DFT results

Compound  Space group  System  Method  Remark  Result
KAuBr$_{3}$  C2/m  -  HISS  -  calculated minimum vertical band gap 1.544 eV
USn3  P4/mmm  neutral U vacancy, 32-atom cell, U-rich  r²SCAN  doubtful: it includes the strain energy of another functional's geometry  ΔE$_{f}$ 1.25 eV
Ca$_{3}$Mn$_{6}$SI$_{17}$  Cm  -  rVV10  -  maximum spin magnetic moment on a single atom 4.516 μB
Y$_{2}$Hf$_{2}$N$_{3}$(010) surface  C2/m  5.0 Å thick film  HSE  -  calculated band gap 0.00 eV
MnFe$_{7}$(010) surface  Cmmm  3.9 Å thick film  r²SCAN  -  calculated band gap 0.00 eV
Cu$_{2}$InAlSe$_{4}$  I$\bar{4}$2m  -  HSE  -  calculated band gap 1.21 eV
FeCoNi2B2  Cm  Mn substituting for Co, 1 in 6  r²SCAN  -  unit-cell edge length a 7.048 Å; lattice parameter b 4.190 Å; c 5.025 Å; average bond length at the dopant site (15 nearest neighbors) 2.489 Å; volumetric strain based on volume per atom 0.624 %
Y$_{6}$PtIn$_{2}$  P$\bar{6}$2m  neutral native platinum interstitial, 27-atom host supercell  vdW-DF2  -  density of states within about 0.4 eV of the Fermi energy 1.234 states/eV per atom
Rb2SrSn2Se4  C2/m  (100) surface, 7.9 Å film  HSE12s  -  calculated minimum vertical band gap 2.053 eV
Ga6Al2AsSb7  P3m1  neutral Al vacancy (site 2 of 2), 48-atom cell, from the pure elements  GGA-PBEsol  -  ΔE$_{f}$ 1.95 eV
NiAgAl$_{3}$  P3m1  neutral antisite silver on the nickel sublattice, 45-atom host supercell  r²SCAN  -  density of states within about 0.4 eV of the Fermi energy 0.213 states/eV per atom
Al$_{6}$As$_{5}$Sb  C222  neutral native aluminum interstitial, relative to the pure elements, supercell of 24 atoms  SCAN+rVV10  -  ΔE$_{f}$ 3.32 eV
Ni$_{2}$ZnAl$_{2}$  P$\bar{3}$m1  -  GGA-PBEsol  -  density of states within about 0.2 eV of the Fermi energy 0.415 states/eV per atom; Hill-averaged shear modulus G$_{H}$ 71.06 GPa; E$_{Hill}$ 182.3 GPa; c$_{11}$ 226.2 GPa; c$_{12}$ 107.4 GPa; c$_{13}$ 75.82 GPa
LuYO4  -  (010) film, about 7 Å thick (on the ordered crystal's own axes)  HSE  -  calculated minimum vertical band gap 4.035 eV
Sn$_{3}$Ge$_{3}$Si$_{2}$C$_{4}$  P1  -  GGA-PBEsol  -  formation energy from the elements 0.53 eV/atom
Fe$_{2}$Ni$_{5}$(100) surface  C2/m  10.0 Å thick film  GGA-PBEsol  -  avg. NN distance r$_{NN}$ 2.407 Å; extent of the slab's atomic coordinates along the surface normal 9.032 Å; minimum interatomic distance 2.359 Å
ZrRuSb(110) surface  F$\bar{4}$3m  15.5 Å thick film  HISS  -  E$_{vac}$ − E$_{F}$ 3.96 eV
Nb$_{5}$Si$_{3}$  Fmmm  manganese at the silicon position (site 2 of 3), 1/12 substitution  HISS  -  density of states within about 0.4 eV of the Fermi energy 0.263 states/eV per atom; spin polarization P close to the Fermi level -6.33 %; net spin magnetic moment per cell 4.436 μB; maximum spin magnetic moment on a single atom 3.988 μB
Sr$_{4}$ZnIn  -  thin film exposing the (110) face, approximately 8 Å thick, with Ga on the outermost In sites  GGA-PBEsol  -  density of states within about 0.2 eV of the Fermi energy 0.869 states/eV per atom
Sc2CrC2  C2/m  V substituting for Cr, 1 in 6  HSE12s  -  density of states within about 0.4 eV of the Fermi energy 0.420 states/eV per atom
RbHS(010) surface  P2$_{1}$/m  10.1 Å thick film  PET-MAD-S 1.6+D3(BJ) (machine-learned potential)  -  surface energy σ 0.33 J/m2
TaTe$_{2}$H  R3m  bromine at the tellurium position (site 2 of 2), 1/32 substitution  GGA-PBEsol  doubtful: it includes the strain energy of another functional's geometry  ΔE$_{sub}$ 0.36 eV
CaAu2In2  I4/mmm  (100) surface, 4.3 Å film  r2SCAN+D3(BJ)-ATM  -  density of states within about 0.2 eV of the Fermi energy 0.552 states/eV per atom
Zn$_{3}$Cd$_{3}$Sn$_{5}$GeAs$_{12}$  P1  -  MACE-MPA-0 (machine-learned potential)  -  formation energy from the elements -0.15 eV/atom
Gd$_{2}$V$_{2}$O$_{7}$  P$\bar{1}$  neutral gadolinium vacancy (site 2 of 2), 44-atom host supercell  GGA-PBEsol  not the ground state  net spin magnetic moment per cell 54 μB; maximum spin magnetic moment on a single atom 6.861 μB
MoRu$_{4}$Al$_{3}$(100) surface  I4/mmm  10.6 Å thick film  HISS  doubtful: it includes the strain energy of another functional's geometry  surface energy σ 3.02 J/m2
L12 TiPd3  Pm-3m  W substituting for Ti, 1 in 8  AM05  doubtful: it includes the strain energy of another functional's geometry  ΔE$_{sub}$ 3.30 eV
Gd$_{2}$Te$_{3}$(100) surface  Pnma  11.9 Å thick film  LDA+U  doubtful: it includes the strain energy of another functional's geometry  surface energy σ 0.59 J/m2
NbW$_{3}$Se$_{8}$  Imm2  antimony at the tungsten position (site 1 of 2), 1/6 substitution  vdW-DF  doubtful: it includes the strain energy of another functional's geometry  ΔE$_{sub}$ 2.93 eV
Y$_{2}$ZnAl(110) surface  Fm$\bar{3}$m  7.5 Å thick film  vdW-DF-C09  doubtful  density of states within about 0.2 eV of the Fermi energy 0.795 states/eV per atom
TiMnS$_{4}$  C2/m  -  HSE  -  density of states within about 0.4 eV of the Fermi energy 0.068 states/eV per atom; spin polarization P close to the Fermi level 76.98 %; maximum spin magnetic moment on a single atom 3.356 μB
ZnGePAs  Cc  -  LDA  -  V/N 20.9 Å^3/atom